DFT results

amorphous Si₂₈B₆P₄O₇₅ (BPSG, 3 B : 2 P : 14 Si), reaction B-O + H2S → B-SH + H-O of one molecule with one B-O bond, at one 1.37 Å bond chosen for a low-energy saddle point, where the B under attack has 3 O neighbours and the leaving O has 1 B and 1 Si, its other bond lying at 118° to this one by rev-vdW-DF2 on r2SCAN+rVV10 geometries (remark: barely checked against measurements; the glass is a bond-switching model; probably about 0.2 eV too low, to judge by coupled cluster on molecules; the attacked bond doesn't fully break; a higher saddle may lie on the way) → saddle-point energy (isolated molecule + pristine glass taken as zero) 0.99 eV, transition-state energy above the molecule's lowest state beside the bond 1.45 eV
OH/NH-terminated β-Si₃N₄(0001) (6.0 OH/nm², 6.0 NH/nm²), etch step (*N)2(*NH)Si(OH) + HF(g) + NH3(g) → (*N)2(*NH)SiF + H2O(g) + NH3(g) (HF replacing OH, with NH3 as the proton's relay), simulation cell of 1.50 nm² by HSE06-D3(BJ)//r2SCAN+rVV10 with a ωB97M-V cluster correction (remark: r2SCAN+rVV10 missed its lab check on barriers; a higher saddle may lie on the way; a lower path may exist; the saddle covers only a later part of the step; the surface is metastable, as it has a lower form) → ETS (relative to separated reactants) 0.11 eV
amorphous Hf2Si2O5N2, reaction Si-O + HBr → Si-Br + H-O of one molecule with one Si-O bond, lowest found in a search over such bonds by r2SCAN+rVV10 (remark: barely checked against measurements; a learned potential made the glass; probably about 0.2 eV too low, to judge by coupled cluster on molecules; the search is unsure in glasses with a metal; the molecule may have easier ways to react; the attacked bond doesn't fully break) → saddle-point energy (isolated molecule + pristine glass taken as zero) 0.82 eV
silicon-rich hydrogenated amorphous silicon nitride (SiN:H) with 13% H (modelled as Si52N56H16), reaction Si-H + NH3 → Si-NH2 + H2 of one molecule with one Si-H bond, at one 1.49 Å bond picked for a low product, with the attacked Si bonded to 1 H, 2 N and 1 Si, and the leaving H to 1 Si by PBE0-D3(BJ) on r2SCAN+rVV10 geometries (remark: barely checked against measurements; the glass is a bond-switching model; probably about 0.2 eV too low, to judge by coupled cluster on molecules) → saddle-point energy (isolated molecule + pristine glass taken as zero) 0.68 eV, transition-state energy above the molecule's lowest state beside the bond 1.19 eV
GeSe₂ in the amorphous state, reaction Ge-Se + HBr → Ge-Br + H-Se of one molecule with one Ge-Se bond, at one 2.51 Å bond picked as typical, with the attacked Ge bonded to 3 Se and 1 Ge, and the leaving Se to 3 Ge at angles of 105° and 111° to the bond by PBE0-D3(BJ) on r2SCAN+rVV10 geometries (remark: barely checked against measurements; a learned potential made the glass; probably about 0.2 eV too low, to judge by coupled cluster on molecules; the highest of 2 saddles; a higher saddle may lie on the way) → saddle-point energy (isolated molecule + pristine glass taken as zero) 0.83 eV, transition-state energy above the molecule's lowest state beside the bond 1.41 eV
amorphous SiO₂ (low density), reaction Si-O + H2 → Si-H + H-O of one molecule with one Si-O bond, for cleavage of one 1.63 Å bond selected for a low transition-state energy, where the attacked Si has 4 O neighbors and the departing O has 2 Si neighbors, with an Si–O–Si angle of 125° by r2SCAN on r2SCAN+rVV10 geometries (remark: barely checked against measurements; the glass is a bond-switching model; probably about 0.2 eV too low, to judge by coupled cluster on molecules) → saddle-point energy (isolated molecule + pristine glass taken as zero) 2.06 eV, transition-state energy above the molecule's lowest state beside the bond 2.09 eV
HfSiO₄ in the amorphous state, reaction Si-O + CH3OH → Si-OCH3 + H-O of one molecule with one Si-O bond, at one 1.6 Å bond chosen for a low-energy saddle point, where the Si under attack has 4 O neighbours and the leaving O has 1 Si and 1 Hf, its other bond lying at 151° to this one by r2SCAN+rVV10 (remark: barely checked against measurements; a learned potential made the glass; probably about 0.2 eV too low, to judge by coupled cluster on molecules; the search is unsure in glasses with a metal; the attacked bond doesn't fully break) → saddle-point energy (isolated molecule + pristine glass taken as zero) 0.30 eV
hydrogenated amorphous silicon carbon nitride (SiCN:H) with 21 at.% H (model composition Si₄₆N₃₂C₂₆H₂₈), reaction Si-N + H2 → Si-H + H-N of one molecule with one Si-N bond, attack on Si bonded to 4 N, cleaving one typical 1.79 Å bond to N that links 3 Si, at 115° and 124° to that bond by PBE0-D3(BJ) on r2SCAN+rVV10 geometries (remark: barely checked against measurements; the glass is a bond-switching model; this glass's gap and easiest reactions may be those of defects; probably about 0.2 eV too low, to judge by coupled cluster on molecules) → saddle-point energy (isolated molecule + pristine glass taken as zero) 2.30 eV, transition-state energy above the molecule's lowest state beside the bond 1.94 eV
amorphous GeSe, reaction Ge-Se + NH3 → Ge-NH2 + H-Se of one molecule with one Ge-Se bond, at one 2.4 Å bond picked as typical, with the attacked Ge bonded to 4 Se, and the leaving Se to 2 Ge at an angle of 98° to the bond by PBE0-D3(BJ) on r2SCAN+rVV10 geometries (remark: barely checked against measurements; a learned potential made the glass; probably about 0.2 eV too low, to judge by coupled cluster on molecules; a higher saddle may lie on the way) → saddle-point energy (isolated molecule + pristine glass taken as zero) 1.50 eV
bare Ti(0001) surface, reaction ZnEt2 → ZnEt* + Et* (dissociative adsorption), A = 1.19 nm² per surface cell by r2SCAN+rVV10 (remark: this method missed its lab check on barriers; r2SCAN+rVV10's magnetism here may be an artefact) → TS energy vs. separated reactants -1.33 eV, reverse activation barrier Ea(rev) 1.36 eV
Si₃₂P₄O₇₄ model of phosphosilicate glass with one phosphorus atom per eight silicon atoms, reaction Si-O + CH3OH → Si-OCH3 + H-O of one molecule with one Si-O bond, single reaction site chosen for low ETS and low E_product, 1.63 Å bond, first shell of attacked Si: 4 O, of leaving O: 2 Si, θ(Si–O–Si) = 126° by rev-vdW-DF2 on r2SCAN+rVV10 geometries (remark: barely checked against measurements; the glass is a bond-switching model; probably about 0.2 eV too low, to judge by coupled cluster on molecules) → saddle-point energy (isolated molecule + pristine glass taken as zero) 0.28 eV, transition-state energy above the molecule's lowest state beside the bond 0.66 eV
amorphous LaAlO3, reaction Al-O + H2O → Al-OH + H-O of one molecule with one Al-O bond, at one 1.71 Å bond picked for a low transition state, with the attacked Al bonded to 4 O, and the leaving O to 1 Al and 2 La at angles of 128° and 130° to the bond by r2SCAN+rVV10 (remark: barely checked against measurements; a learned potential made the glass; other bonds change too; probably about 0.2 eV too low, to judge by coupled cluster on molecules; the search is unsure in glasses with a metal; the attacked bond doesn't fully break; includes a lasting rearrangement of the glass) → saddle-point energy (isolated molecule + pristine glass taken as zero) 0.02 eV